Computed values

Within LAK on r²SCAN geometries, an O atom (bonded to 1 In and 2 Zn; 2.64 Å from the defect) at interstitial H (charge +1; as a hydroxyl; nearest metals Zn at 2.4 Å, Zn at 2.5 Å, In at 2.7 Å, Ga at 3.5 Å and In at 3.6 Å) in underdense amorphous InGaZnO$_4$ of density 5.24 g/cm³ (remark: such values missed their lab check; a learned potential made the glass) is found to have a quadrupole coupling C_Q of ¹⁷O of 4.22 MHz.